Calculated properties

At the r2SCAN+rVV10 level, an orthorhombic (Pca2_1) Hf0.5Zr0.5O2(001) ferroelectric capacitor with W(110) electrodes at zero bias (8 cation planes thick, ordered alloy, bcc W strained to fit the film, abrupt single-domain model, polarization counted from cubic fluorite, with Y in place of all the outermost cations and 1/2 O removed for each outermost cation at its top interface, polarized away from the top interface, at the interface that the polarization points toward) (remark: not checked against measurements) shows a number of contacts from film O to electrode W, normalized by interface area of 8.8 per nm², a closest O(film)···W(electrode) contact of 2.01 angstrom, an average contact length d_avg from oxygen in the film to tungsten in the electrode of 2.08 angstrom, a number of contacts from film Zr to electrode W, normalized by interface area of 15.1 per nm², a closest Zr(film)···W(electrode) contact of 2.85 angstrom and an average contact length d_avg from zirconium in the film to tungsten in the electrode of 3.28 angstrom.